Calculated properties

beta-silicon nitride, Rh at the Si position (Rh_Si), spin magnetic moments of 1 and 0 μB in charge states -2 and -3, respectively, metastable in charge state -2 by r2SCAN + one-dimensional multiphonon theory with HSE06 coupling (remark: one charge is never the lowest (negative U); the spin is unsure; a lower electronic state was found; the carrier changes its orbital on the way; one vibration describes it poorly; the repulsion is overstated; such values missed their lab check badly, and real capture can be far faster) -> σn(T = 300 K) for direct multiphonon capture of an electron at a defect of charge -2 5.2e-18 cm²
alpha-gallium nitride, Sn-vacancy pair (Sn_Ga–Va_Ga), spin magnetic moments of 1 and 0 μB in charge states -1 and -2, respectively by r2SCAN + one-dimensional multiphonon theory with HSE06 coupling (remark: from an extrapolated curve; other routes probably dominate; such values missed their lab check badly, and real capture can be far faster) -> direct multiphonon hole capture cross-section at 300 K, charge state -2 5.3e-19 cm²
baddeleyite-type hafnium oxide, Al-H pair (Al_Hf–H_i), spin magnetic moments of 1 and 0 μB in charge states +1 and 0, respectively by HISS + one-dimensional multiphonon theory with HSE06 coupling (remark: the same atoms are lower as another defect; the host also self-traps holes; such values missed their lab check badly, and real capture can be far faster) -> direct multiphonon hole capture cross-section at 300 K, charge state 0 3.3e-15 cm²
4H-SiC (P63mc), F on C's site, on the quasi-cubic site of C, net spin 0 μB at charge +3 and 1 μB at charge +2, in a metastable form at charge +3 by HSE06 + one-dimensional multiphonon theory (remark: one charge is never the lowest (negative U); the repulsion is overstated; such values missed their lab check badly, and real capture can be far faster) -> direct multiphonon hole capture cross-section at 300 K, charge state +2 1.3e-21 cm², direct multiphonon hole capture cross-section at 150 K, charge state +2 3.4e-23 cm², direct multiphonon hole capture cross-section at 450 K, charge state +2 8.4e-21 cm², hole capture coefficient Cp at 300 K by direct multiphonon capture, initial charge state +2 1.2e-14 cm³/s, Ea of the hole-capture cross-section σp(T) around 300 K (initial charge state q = +2) 0.12 eV